Simulation summary

[r2SCAN] Cu1 Rh2 Si1 in P4/mmm, Ga(Si) defect, substituted fraction x = 1/8: energy of substitution = 0.61 eV
[mBEEF] Fe1 O3 Rb3 in C2/m, F(O) defect (5-fold site), substituted fraction x = 1/12 (remark: doubtful: it includes the strain energy of another functional's geometry): energy of substitution = -1.01 eV
[mBEEF] stannite Cu₂ZnGeTe₄, Mn(Ge) defect, substituted fraction x = 1/4 (remark: doubtful: it includes the strain energy of another functional's geometry): energy of substitution = -0.42 eV
[r2SCAN] MgCdS2 in P-4m2, Au substituting for Mg, 1 in 8: energy of substitution = 4.44 eV
[rVV10] Bi1 O6 Sn2 Ta1 in R3, Sb(Sn) defect (site 2 of 2), substituted fraction x = 1/8 (remark: doubtful): energy of substitution = 1.80 eV
[r2SCAN] Ca1 Pt2 Y1 in Fm3̄m, Ir(Pt) defect, substituted fraction x = 1/16: energy of substitution = 1.16 eV
[PBEsol] La2 Lu1 O6 Sc1 in P6̄m2, S(O) defect (next to 3 Lu), substituted fraction x = 1/24: energy of substitution = 3.28 eV
[rev-vdW-DF2] Rh3 Ti5 in P6₃/mcm, Zr(Ti) defect (8-fold site), substituted fraction x = 1/20 (remark: doubtful: it includes the strain energy of another functional's geometry): energy of substitution = 0.47 eV
[MACE-MPA-0+D3(BJ) (machine-learned potential)] Ga8TeSe5S2 in Pm, Pb substituting for Ga (site 1 of 8), 1 in 32: energy of substitution = 1.27 eV
[PET-OMat-S (machine-learned potential)] Al3 As6 B1 Ga2 in Pm, Pb(Ga) defect (site 2 of 2), substituted fraction x = 1/4: energy of substitution = 1.60 eV
[MACE-MPA-0 (machine-learned potential)] Cd1 S1 in Pmmn, Cl(S) defect (site 1 of 2), substituted fraction x = 1/12: energy of substitution = -0.04 eV
[r2SCAN] Al5 Ga1 in P3̄m1, Ge(Ga) defect, substituted fraction x = 1/4: energy of substitution = 0.45 eV